First-principles data

Task: estimate the ωB97M-V/SMD//B3LYP-D4 result for TS1 (In(OH)2(H2O)-AsH2 + H2SO4, In–As cleavage, InAs cluster model, aq.) (3 further explicit waters, etchant at 1 mol/L, its parts already together, a path on which the metal first binds the new group; at this point: In-O forms) (remark: a structure keeps a stray imaginary mode).
Answer: Wiberg bond index of the In–As bond to the leaving group 1.05, IAO atomic charge at the In centre 1.29 e, IAO atomic charge on the departing As atom -0.04 e and Wiberg bond index (WBI) for the incipient In–O bond 0.11

Q: What does ωB97M-V/SMD//B3LYP-D4 give for the second TS in the In-As bond-breaking reaction of the InAs model cluster In(OH)2(H2O)-AsH2 with OH⁻(aq) (3 further explicit waters, etchant at 1 mol/L, hydrolysis; at this point: H transfer)?
A: The Wiberg bond index of the In–As bond to the leaving group is 0.05, the IAO atomic charge at the In centre is 1.55 e and the IAO atomic charge on the departing As atom is -0.38 e.

Task: estimate the ωB97M-V/SMD//B3LYP-D4 result for the second transition state in the aqueous cleavage of the In-As bond of InCl2(H2O)-AsH2 (a cluster model of InAs) by OH⁻ (3 further explicit waters, etchant at 1 mol/L, hydrolysis; at this point: In-As breaks).
Answer: Wiberg bond index of the In–As bond to the leaving group 0.14, IAO atomic charge at the In centre 1.28 e and IAO atomic charge on the departing As atom 0.16 e

Task: estimate the ωB97M-V/SMD//B3LYP-D4 result for the intermediate in the aqueous cleavage of the In-As bond of InCl2(H2O)-AsH2 (a cluster model of InAs) by water (3 further explicit waters, in pure water, hydrolysis; at this point: with the bond whole and no new group other than water on the metal).
Answer: Wiberg bond index of the In–As bond to the leaving group 0.49, IAO atomic charge at the In centre 1.21 e and IAO atomic charge on the departing As atom 0.29 e

Q: What does ωB97M-V/SMD//B3LYP-D4 give for the InCl2(H2O)-AsH2 cluster model of InAs at the first transition state of indium–arsenic bond scission by OH⁻ in water (3 further explicit waters, etchant at 1 mol/L, hydrolysis; at this point: 3 H transfers)?
A: The Wiberg bond index of the In–As bond to the leaving group is 0.70, the IAO atomic charge at the In centre is 1.17 e and the IAO atomic charge on the departing As atom is 0.04 e.

Q: What does ωB97M-V/SMD//B3LYP-D4 give for the aqueous In–As cleavage intermediate of In(OH)2(H2O)-AsH2 (cluster model for InAs) with OH⁻ as the attacking species (3 further explicit waters, etchant at 1 mol/L, hydrolysis; at this point: with the bond broken and no new group other than water on the metal)?
A: The Wiberg bond index of the In–As bond to the leaving group is 0.06, the IAO atomic charge at the In centre is 1.56 e and the IAO atomic charge on the departing As atom is -0.65 e.

Q: What does ωB97M-V/SMD//B3LYP-D4 give for the initial intermediate in aqueous-phase In–As bond breaking by HBr in the InCl2(H2O)–AsH2 cluster model of InAs (3 further explicit waters, etchant at 1 mol/L, its parts already together, a path on which the metal first binds the new group; at this point: with the bond whole and a new group other than water on the metal)?
A: The Wiberg bond index of the In–As bond to the leaving group is 0.93, the IAO atomic charge at the In centre is 0.85 e, the IAO atomic charge on the departing As atom is -0.13 e and the bond order (Wiberg) of the new In–Br linkage is 0.72.

Q: What does ωB97M-V/SMD//B3LYP-D4 give for the initial intermediate in aqueous-phase In–As bond breaking by HCl in the In(OH)2(H2O)–AsH2 cluster model of InAs (3 further explicit waters, etchant at 1 mol/L, its parts already together, a path on which the metal first binds the new group; at this point: with the bond whole and a new group other than water on the metal)?
A: The Wiberg bond index of the In–As bond to the leaving group is 0.97, the IAO atomic charge at the In centre is 1.17 e, the IAO atomic charge on the departing As atom is -0.13 e and the bond order (Wiberg) of the new In–Cl linkage is 0.67.

Q: What does ωB97M-V/SMD//B3LYP-D4 give for the first intermediate in the aqueous oxidation of the In-As bond of In(OH)2(H2O)-AsH2 (a cluster model of InAs) by H2O2 (3 further explicit waters, etchant at 1 mol/L, multistep oxidation; at this point: with the bond whole and no new group other than water on the metal after the oxidant has split)?
A: The Wiberg bond index of the In–As bond to the leaving group is 0.66, the IAO atomic charge at the In centre is 1.40 e and the IAO atomic charge on the departing As atom is 0.80 e.

Q: What does ωB97M-V/SMD//B3LYP-D4 give for the second TS of hydrolytic In–As bond scission by H2O in aqueous In(OH)2(H2O)-AsH2 (a molecular model of InAs) (3 further explicit waters, in pure water, hydrolysis; at this point: In-As breaks)?
A: The Wiberg bond index of the In–As bond to the leaving group is 0.15, the IAO atomic charge at the In centre is 1.58 e and the IAO atomic charge on the departing As atom is 0.16 e.

Task: estimate the ωB97M-V/SMD//B3LYP-D4 result for the second transition state in the aqueous oxidation of the In-As bond of In(OH)2(H2O)-AsH2 (a cluster model of InAs) by H2O2 (3 further explicit waters, etchant at 1 mol/L, multistep oxidation; at this point: 2 H transfers).
Answer: Wiberg bond index of the In–As bond to the leaving group 0.60, IAO atomic charge at the In centre 1.44 e and IAO atomic charge on the departing As atom 0.78 e

Task: estimate the ωB97M-V/SMD//B3LYP-D4 result for the third transition state in the aqueous cleavage of the In-As bond of In(OH)2(H2O)-AsH2 (a cluster model of InAs) by HCl (3 further explicit waters, etchant at 1 mol/L, its parts already together, a path on which the metal first binds the new group; at this point: In-As breaks).
Answer: Wiberg bond index of the In–As bond to the leaving group 0.18, IAO atomic charge at the In centre 1.44 e and IAO atomic charge on the departing As atom 0.17 e